Calculated properties

We ran r²SCAN on a sheet of MoVS4 (on the lattice of HfVS4) and found that its net magnetic moment is 0.50 μB/atom.
We ran GGA-PBEsol on Ba2TiNbSe6 [P-3m1, No. 164] (in the Ba2TiNbS6 lattice) and found that its mean distance to the nearest neighbour is 2.686 Å and its mean distance from the Se site to its 2 nearest neighbours is 2.528 Å.